According to DFT-LDA, InSb-I has a Vickers hardness (empirical estimate) of 3.435 GPa, a longitudinal speed of sound in a polycrystal of 3.632 km/s, a transverse speed of sound in a polycrystal of 1.977 km/s and an elastic Debye temperature of 203.2 K. As measured, InSb (F-43m) has a Vickers hardness of 220 kgf/mm², or 2.16 GPa (sphalerite, square pyramid, H50), a longitudinal speed of sound of 3.7 km/s, a transverse speed of sound of 1.91 km/s (293 K) and a Debye temperature of 203 K (referred to 0 K).